Calculated properties

Formula, Symmetry, System, Theory, Remark, Surface energy per unit area [J/m^2]
W2PtPd3 intermetallic, Pmm2, "(1 1 0) slab, d_slab = 6.8 Å", r2SCAN+SOC, doubtful: it includes the strain energy of another functional's geometry, 2.19
BaIr2In5 intermetallic, Immm, "(1 0 0) slab, d_slab = 10.9 Å", DFT-HSE06, doubtful: it includes the strain energy of another functional's geometry, 0.92
Ti2ZnAl3, Cmmm, "(100) surface, 5.8 Å film", HSE12s, doubtful: it includes the strain energy of another functional's geometry, 2.01
ruthenium rhodium telluride (RuRhTe4), P2_1/c, "(0 1 0) slab, d_slab = 12.8 Å", DFT-HSE06, doubtful: it includes the strain energy of another functional's geometry, 0.60
Sc6ZnAl5, Cmmm, "(010) surface, 7.1 Å film", SG4, doubtful: it includes the strain energy of another functional's geometry, 1.57
titanium selenide (Ti3Se4), C2/m, "(0 1 0) slab, d_slab = 8.7 Å", DFT-HSE06, doubtful: it includes the strain energy of another functional's geometry, 0.69
Ba2SrCa intermetallic, F-43m, "(1 1 0) slab, d_slab = 16.6 Å", DFT-PBEsol, -, 0.40
Ta2Mo, I4/mmm, "(110) surface, 6.8 Å film", SevenNet-l3i5 (machine-learned potential), -, 2.13